Simulation summary

- half-Heusler FeTiTe: Boltzmann equation in r2SCAN fraction of the phonon thermal conductivity carried by interband tunneling at room temperature (r2SCAN BTE) 0.48 %, lattice thermal conductivity anisotropy ratio κ_max/κ_min at room temperature (BTE, r2SCAN) 1.00, lattice thermal conductivity along the least conductive direction at room temperature (BTE, r2SCAN) 24.17 W m-1 K-1, average relative linewidth ⟨Γ/ω⟩ at room temperature from the r2SCAN phonon Boltzmann equation 0.42 %, avg. lattice thermal conductivity (LTC) at room temperature with the r2SCAN meta-GGA 24.17 W m-1 K-1
- tetragonal Ag2BeSiTe4 [I-4]: Boltzmann equation in r2SCAN fraction of the phonon thermal conductivity carried by interband tunneling at room temperature (r2SCAN BTE) 5.81 %, lattice thermal conductivity anisotropy ratio κ_max/κ_min at room temperature (BTE, r2SCAN) 1.17, lattice thermal conductivity along the least conductive direction at room temperature (BTE, r2SCAN) 1.42 W m-1 K-1, average relative linewidth ⟨Γ/ω⟩ at room temperature from the r2SCAN phonon Boltzmann equation 2.76 %, isotropic average of the lattice thermal conductivity tensor at room temperature (Boltzmann transport, r2SCAN meta-GGA) 1.58 W m-1 K-1
- tetragonal NdZnAsO [P4/nmm]: Boltzmann equation in r2SCAN fraction of the phonon thermal conductivity carried by interband tunneling at room temperature (r2SCAN BTE) 2.10 %, lattice thermal conductivity anisotropy ratio κ_max/κ_min at room temperature (BTE, r2SCAN) 2.63, lattice thermal conductivity along the least conductive direction at room temperature (r2SCAN) 2.96 W m-1 K-1, average relative linewidth ⟨Γ/ω⟩ at room temperature from the r2SCAN phonon Boltzmann equation 1.85 %, isotropic average of the lattice thermal conductivity tensor at room temperature (Boltzmann transport, r2SCAN meta-GGA) 6.18 W m-1 K-1
- orthorhombic Li2SnSeS2 [Cmc21]: Boltzmann equation in r2SCAN+rVV10 fraction of the phonon thermal conductivity carried by interband tunneling at room temperature (r2SCAN BTE) 2.00 %, lattice thermal conductivity anisotropy ratio κ_max/κ_min at room temperature (BTE, r2SCAN) 1.44, lattice thermal conductivity along the least conductive direction at room temperature (BTE, r2SCAN) 4.78 W m-1 K-1, average relative linewidth ⟨Γ/ω⟩ at room temperature from the r2SCAN phonon Boltzmann equation 1.50 %, isotropic average of the lattice thermal conductivity tensor at room temperature (Boltzmann transport, r2SCAN meta-GGA) 5.56 W m-1 K-1